First-principles data

1. K2Cu2CrTe4 (C2/m): r²SCAN density 5.181 g/cc, average nearest-neighbor distance ⟨d_NN⟩ 2.837 Å, a-axis lattice constant 15.55 Å, lattice parameter b 4.082 Å, unit-cell parameter c 8.250 Å, β (conventional cell) 110.1 deg
2. ordered Ga0.5Al0.5As0.5Sb0.5 (P3m1), on the lattice of GaAlPSb: r²SCAN modulus of rigidity (Hill average) 37.28 GPa, polycrystalline Young's modulus (Hill) 96.23 GPa, C11 127.6 GPa, C12 53.67 GPa, C13 41.20 GPa, C33 163.7 GPa
3. PbMgS2 (Pmmn): GGA-PBEsol average electron effective mass 0.50 mₑ
4. UO2F2 (R-3m): HSE06+D3(BJ) computed bandgap 4.99 eV
5. MoW2Se3Te3 (P3m1): SG4 electronic density of states near the Fermi level (within about 0.2 eV) 0.363 states/eV per atom
6. Zr5S6Te4 (P3m1): LDA (remark: doubtful: it includes the strain energy of another functional's geometry) formation energy from the elements -1.47 eV per atom
7. LaHI2 (P6_3/mmc): r2SCAN-L average electron effective mass 1.51 mₑ
8. Ag3AsS4 (Pmn2_1), +2% biaxial strain in the (100) plane, other dimensions held: r²SCAN orientationally averaged effective hole mass (harmonic average) 0.951 mₑ, E_strain 6.434 meV atom⁻¹, mean in-plane stress (negative in compression) 2.278 GPa